First-principles data

- Zn2SiSe4 in I-42m: r2SCAN meta-GGA modulus of elasticity in shear 25 GPa, E 62 GPa
- O'3-sodium nickel oxide: r2SCAN+U modulus of elasticity in shear 81 GPa, E 199 GPa
- Fe3ZnC (iron zinc carbide) in R-3m: r2SCAN meta-GGA modulus of elasticity in shear 93 GPa, E 234 GPa
- rhenium ditelluride in P-1: r2SCAN+rVV10 modulus of elasticity in shear 26 GPa, E 65 GPa
- ferroelectric lithium niobate in R3c: r2SCAN meta-GGA modulus of elasticity in shear 67 GPa, E 169 GPa [experiment: shear modulus = 66.2 GPa (trigonal, single crystal, 293 K, Hill average of single-crystal constants, adiabatic, resonance), Young's modulus = 170 GPa]
- Al2TeSe2 in Cc: r2SCAN+rVV10 modulus of elasticity in shear 21 GPa, E 53 GPa
- ordered Sn0.875Si0.125O2 in Immm: r2SCAN meta-GGA modulus of elasticity in shear 103 GPa, E 266 GPa
- B2 NiAl in Pm-3m: r2SCAN meta-GGA modulus of elasticity in shear 85 GPa, E 220 GPa [experiment: shear modulus = 71.5 GPa (B2, 298 K), Young's modulus = 188 GPa (polycrystal, 298 K)]
- Y4ZrN5 in C2/m: r2SCAN meta-GGA modulus of elasticity in shear 139 GPa, E 334 GPa
- Y-Cu-In compound YCuIn in P-62m: r2SCAN+rVV10 modulus of elasticity in shear 47 GPa, E 119 GPa
- Mn-Pt compound MnPt7 in Fm-3m: r2SCAN meta-GGA modulus of elasticity in shear 71 GPa, E 194 GPa
- WC-type HfS in P-6m2: r2SCAN+rVV10 modulus of elasticity in shear 104 GPa, E 257 GPa
- Ti2AlGe3 (titanium aluminum germanide) in Amm2: r2SCAN+rVV10 modulus of elasticity in shear 91 GPa, E 219 GPa
- YAgSi (yttrium silver silicide) in P-62m: r2SCAN meta-GGA modulus of elasticity in shear 59 GPa, E 147 GPa
- Ag2SnSeS2 in Cmc21: r2SCAN+rVV10 modulus of elasticity in shear 11 GPa, E 30 GPa
- Nd2PdGe3 in Pmm2: r2SCAN meta-GGA modulus of elasticity in shear 48 GPa, E 123 GPa
- MnTi2S6 (manganese titanium sulfide) in P-31m: r2SCAN meta-GGA modulus of elasticity in shear 19 GPa, E 47 GPa
- CsPaO3 in Pm-3m: r2SCAN meta-GGA modulus of elasticity in shear 73 GPa, E 187 GPa
- orthorhombic perovskite LaTmO3: r2SCAN meta-GGA modulus of elasticity in shear 74 GPa, E 192 GPa
- Hf-Fe-Al compound Hf2FeAl3 in R-3m: r2SCAN meta-GGA modulus of elasticity in shear 99 GPa, E 237 GPa
- SrZrGeO5 in C2/c: r2SCAN meta-GGA modulus of elasticity in shear 47 GPa, E 122 GPa
- NiSc7Br12 (nickel scandium bromide) in R-3: r2SCAN meta-GGA modulus of elasticity in shear 19 GPa, E 46 GPa
- TaCoGe (tantalum cobalt germanide) in Pnma: r2SCAN meta-GGA modulus of elasticity in shear 116 GPa, E 299 GPa
- GeSiSe3 in C2/m: r2SCAN+D4 modulus of elasticity in shear 16 GPa, E 38 GPa
- Nd5AsSe4 in Immm: r2SCAN meta-GGA modulus of elasticity in shear 38 GPa, E 97 GPa
- Fe6ZnInN2 (iron zinc indium nitride) in R-3m: r2SCAN meta-GGA modulus of elasticity in shear 71 GPa, E 185 GPa
- BaGeS3 in P21/c: r2SCAN meta-GGA modulus of elasticity in shear 13 GPa, E 34 GPa
- Y-Ni-Zn compound Y2NiZn in Amm2: r2SCAN meta-GGA modulus of elasticity in shear 15 GPa, E 43 GPa
- LaNb7O12 (lanthanum niobium oxide) in P21/c: r2SCAN+rVV10 modulus of elasticity in shear 98 GPa, E 251 GPa
- Cu2GaBS4 in I-4: r2SCAN+rVV10 modulus of elasticity in shear 50 GPa, E 130 GPa
- SrPtSn in Pnma: r2SCAN meta-GGA modulus of elasticity in shear 31 GPa, E 82 GPa
- InGaTe in P3m1: r2SCAN+rVV10 modulus of elasticity in shear 21 GPa, E 53 GPa